crystal, symmetry, method, shear modulus G [GPa], elastic modulus [GPa]
triclinic VIn16GdAs6Se36, "P1, no. 1", r2SCAN+rVV10, 12, 32
triclinic HgCu2O4, "P-1, no. 2", DFT (r2SCAN), 21, 55
rhombohedral InTa2C, "R-3m, no. 166", DFT (r2SCAN), 93, 238
monoclinic Pt5La3CaNaAs5, "Cc, no. 9", DFT (r2SCAN), 35, 93
orthorhombic Ag2CsI3, "Pnma, no. 62", r2SCAN+rVV10, 6, 16
NiTe, P4/nmm, DFT (PBEsol), 29, 73
tetragonal AlGe3V8O16, "P-4m2, no. 115", DFT (r2SCAN), 83, 218
Rb16K16NaO8Cl15, P2, r2SCAN+rVV10, 5, 15
rhombohedral Pd3CaO7, "R-3, no. 148", r2SCAN+rVV10, 35, 93
monoclinic CuMoO4 (cupric molybdate), "C2/c, no. 15", r2SCAN+U, 8, 15
triclinic Ir2Ni37O40, "P-1, no. 2", r2SCAN+U, 99, 256
orthorhombic NaYSiO4 (sodium yttrium orthosilicate), "Pnma, no. 62", DFT (r2SCAN), 54, 137
cubic ordered In0.75Ga0.25Bi, "P-43m, no. 215", r2SCAN+rVV10, 8, 21
CsTb7Ni4Cu12Si14Sb2, P4/mmm, DFT (r2SCAN), 53, 133
cubic BeTe (beryllium telluride), "F-43m, no. 216", DFT (r2SCAN), 43, 103
Ga2GeO5, Pnma, DFT (r2SCAN), 64, 167
monoclinic GaBe2Ge2N5, "P2_1, no. 4", DFT (r2SCAN), 144, 351
CdZnP4, P21/c, DFT (r2SCAN), 37, 94
orthorhombic Pd4B, "Fdd2, no. 43", DFT (r2SCAN), 47, 130
monoclinic Be2Li6O5, "C2, no. 5", DFT (r2SCAN), 64, 157
tetragonal In2CuLiS4, "I-4, no. 82", r2SCAN+rVV10, 22, 58
monoclinic WZrSrBaO4N2, "Cc, no. 9", r2SCAN+rVV10, 56, 148
trigonal Ni2Fe7, "P-3m1, no. 164", DFT (r2SCAN), 89, 229
triclinic Pa2GeO6, "P-1, no. 2", DFT (r2SCAN), 47, 120